DFT results

With r2SCAN meta-GGA, we obtain for the Σ7(321)[-111] symmetric tilt GB of CsCl-type RuAl with Cl replacing Ru (segregant areal density 1.0 nm^-2) a minimum Cl–Ru separation of 2.39 Å, a minimum Cl–Al separation of 2.51 Å, a net atomic charge of the Cl solute from Bader analysis of -0.87 e and a grain boundary expansion relative to the clean boundary, measured along the boundary normal of 0.11 Å.